r²SCAN run on YPd2Sn (Fm-3m), (100) surface, ending in 2 Pd over YSn and, on the other side, ending in YSn over 2 Pd finished: average surface energy = 1.26 J m⁻², average tensile surface stress (τ11 + τ22)/2 = 1.4 N/m
r2SCAN with HSE06 band edges run on BaSr₃F₈ (Pm3̄m), K replacing Ba (K_Ba), in the growth that favours it most (remark: further charges may be stable) finished: ΔHf (EF = E_VBM + Eg/2) = -1.59 eV
r²SCAN run on CuAu-I ordered InGaAs2 (P-4m2), Be on Ga's site next to Te on As's site, an ordered alloy finished: complex binding energy for Be_Ga⁻¹ + Te_As⁺¹ ⇌ (Be_Ga–Te_As)⁰ (energy released on pairing) = 0.42 eV
r2SCAN+rVV10 with HSE06 band edges run on cubic antiperovskite Sr₃BiN, Bi vacancy (V_Bi) (remark: further charges may be stable) finished: unpaired electron count at charge +2 = 1, unpaired electron count at charge +1 = 0.00
r2SCAN+U+rVV10 run on β-K2SO4-type Rb₂CoCl₄(0 0 1), terminated by Rb over 2 Cl, pattern: 2 of 2 that end so finished: Δz of surface Rb (positive away from the slab center) = -0.08 angstrom
r2SCAN+rVV10 run on Rb2AgAsS4 (P-1), (001) surface, ending in Ag over 2 S finished: mean in-plane tensile surface stress = 0.4 N/m
r²SCAN run on La₂Rh₃Al₉(1 0 0) (Cmcm), terminated by LaRhAl₂ over Al finished: surface energy σ = 1.42 J m⁻²
HSE run on Zn₀.₁Cd₀.₉Te (P6₃mc), randomly substituted solid solution finished: calculated electronic band gap = 1.66 eV; vs observed: Zn0.1Cd0.9Te (alloy, F-43m): band gap = 1.52 eV (single crystal, 300 K, grown from less pure 6N precursors, gap possibly narrowed by impurities)
r²SCAN run on Y6RuRh5 (Cmmm), (010) surface, ending in Y2Rh2 over Y2RuRh finished: surface energy σ = 1.45 J m⁻²
r2SCAN with HSE06 band edges run on AgCd₂GaS₄ (I4̄2m) finished: p-type pinning level above the valence band edge = 0.61 eV, n-type pinning energy below the conduction band minimum = 0.21 eV
r2SCAN with HSE06 band edges run on AgGa3As2Se2 (P-4m2), Si on Ga's site, site 1d at 0 0 0.5 finished: trap level Et − Ev (+1/0) = 0.93 eV, trap depth Ec − Et (+1/0) = 0.01 eV
r²SCAN run on Sr₃CaRhO₆(101̄1) (R3̄c), terminated by Sr over O finished: workfunction = 3.14 eV
r2SCAN+rVV10 run on W₀.₇₅V₀.₂₅S₂ (R3m), randomly substituted solid solution finished: ΔEf = -0.94 eV atom⁻¹
r2SCAN with HSE06 band edges run on orthorhombic Zr₂WO₄(PO₄)₂, C replacing O (C_O), site 8d at 0.07 0.35 0.87 finished: unpaired electron count at charge +4 = 0.00, unpaired electron count at charge +3 = 1, unpaired electron count at charge +2 = 0.00, unpaired electron count at charge +1 = 1, unpaired electron count at charge 0 = 2, unpaired electron count at charge -1 = 1
r²SCAN run on HfOS (P213), (111) surface, ending in 3 O over Hf, from the bulk band edges finished: electron affinity χ = 3.21 eV
HSE run on CuZn(OH)₃Cl(0 1 0) (P2₁/m), terminated by a half layer of H over a half layer of O, a half layer of Cu, a half layer of O, a half layer of H and ZnOHCl, from the bulk band edges finished: ionization energy = 7.23 eV